Computed values

| compound | symmetry | system | experimental value | theory | theoretical band gap [eV] |
|---|---|---|---|---|---|
| LiVPtZn | F-43m | on the lattice of LiNbPtZn | - | revM11 | 4.80 |
| ordered GaP0.5As0.5 | #26 | - | GaP0.5As0.5 (alloy, F-43m): band gap 2.05 eV | HSE06 | 1.77 |
| ZrSnSe2Te2 | P3m1 | - | - | rVV10 | 0.00 |
| ordered In0.2Ga0.4Al0.4Sb | #160 | - | - | PBE0 | 1.37 |
| RhIr2Al4 | #166 | - | - | HSE06 | 0.00 |
| ordered SnS0.25Se0.5Te0.25 | #10 | on the lattice of Pb4SSe2Te | - | LDA | 0.00 |
| Li2CdGeSe2Te2 | #42 | +2% biaxial strain in the (010) plane, other dimensions held | - | r2SCAN | 0.86 |
| GeSi2 | #119 | -2% biaxial strain in the (001) plane | - | M11 | 4.62 |
| Sr3Se2Te | #164 | - | - | r2SCAN | 2.18 |
| LaYCu2Ge2 | #164 | - | - | HSE06 | 0.00 |
| Na2LiSb | #216 | - | - | GW (G₀W₀@HSE06) | 1.69 |
| stannite Cu2ZnSiTe4 | #121 | - | band gap 1.47 eV (tetragonal) | B3PW91 | 1.42 |